crystal, space group, system, functional, remark, result
"indium zinc oxide (amorphous, 1 In per 3 Zn)", -, "Zn atom (neighbours O at 1.95, 1.98 and 2.02 Å; H at 1.76 Å; nearest metal Zn at 2.90 Å; 1.76 Å from the defect) at an O vacancy holding two H (charge +2; as one H on metal and a hydroxyl; the missing O was bonded to 4 Zn; nearest metals Zn at 1.9 Å, Zn at 1.9 Å, Zn at 2.1 Å, Zn at 3.2 Å and Zn at 3.4 Å)", LAK ΔSCF on r2SCAN geometries, "not checked against measurements; a learned potential made the glass; without the cell's charged background, about 0.2 eV higher per unit of positive charge", ΔBE(Zn 2p) relative to the Zn mean in the defect-free film 0.71 eV
"gallium zinc oxide (amorphous, 1 Ga per 5 Zn)", -, "Zn atom (neighbours O at 1.90, 1.95 and 1.99 Å; nearest metal Zn at 2.82 Å; 2.63 Å from the defect) at interstitial H (charge +1; as a hydroxyl; nearest metals Zn at 2.4 Å, Zn at 2.5 Å, Zn at 2.6 Å, Zn at 2.6 Å and Ga at 2.8 Å)", LAK ΔSCF on r2SCAN geometries, "not checked against measurements; a learned potential made the glass; without the cell's charged background, about 0.2 eV higher per unit of positive charge", ΔBE(Zn 2p) relative to the Zn mean in the defect-free film 0.89 eV
"indium zinc oxide (amorphous, 1 In per 5 Zn)", -, "Zn atom (with a share of the trapped electrons; neighbours O at 1.95, 2.02 and 2.02 Å; nearest metal In at 2.55 Å; 4.16 Å from the defect) at interstitial H (charge -1; as a hydroxyl; nearest metals Zn at 2.4 Å, Zn at 2.4 Å, Zn at 2.7 Å, Zn at 2.7 Å and Zn at 3.0 Å)", HSE06 ΔSCF on r2SCAN geometries, "not checked against measurements; a learned potential made the glass; it may ionize in a larger cell; metals trap two of the electrons, and in HSE06 such forms are almost never as stable as charge +1; includes a lasting rearrangement of the glass; without the cell's charged background, about 0.2 eV higher per unit of positive charge", ΔBE(Zn 2p) relative to the Zn mean in the defect-free film -0.21 eV
zinc blende ZnS, F-43m, "sulfur-site vacancy (VS), charge 0, atom: Zn with 3 S at 2.26 Å, 2.7 Å from the defect", r2SCAN ΔSCF, "such values missed their lab check, which had only other elements", Zn 2p core-electron binding energy shift (ΔCEBE) relative to the pristine lattice 0.59 eV; initial-state Zn 2p binding-energy shift with respect to the pristine crystal 0.64 eV; final-state contribution to the Zn 2p core-level shift relative to the perfect crystal -0.05 eV